{"compound": "BaCaNb2O6", "space_group": "P4/mmm, No. 123", "system": "+1.5% uniaxial deformation along [100]", "method": "PET-MAD-S 1.6 (machine-learned potential)", "strain energy per atom [meV atom⁻¹]": 2.660, "applied uniaxial stress (σ > 0 for tension) [GPa]": 4.229}
{"compound": "L12 Pt3Zn", "space_group": "Pm-3m, No. 221", "method": "DFT-LDA", "density of states within about 0.2 eV of the Fermi energy [states/eV per atom]": 0.862}
{"compound": "ScGaAl2Sb4", "space_group": "Cm, No. 8", "method": "DFT (PBE)", "atomic volume [A^3/atom]": 31.8}
{"compound": "Rb2SeBr6", "space_group": "Fm-3m, No. 225", "method": "DFT (PBEsol)", "formation energy per atom [eV per atom]": -1.09}